First-principles data

## ScV2F11 (space group I4/mcm)
PBE+U results
maximum site-projected spin moment: 1.000 Bohr magnetons

## BiMn$_{2}$CuSe$_{4}$ (space group Cm), uniaxially strained by -1% along [010]
DFT-PBEsol results
maximum site-projected spin moment: 3.865 Bohr magnetons
ΔE vs. the undeformed cell: 0.336 meV/atom
uniaxial stress (+ tensile, − compressive): -0.425 GPa